First-principles data

* Re2AgGa (P4/mmm, no. 123): PBEsol E_f 0.63 eV/atom
* Ga4HfGeSi2O14 (Cm, no. 8): r2SCAN average distance from the Ga site to its 6 nearest neighbors 2.117 Å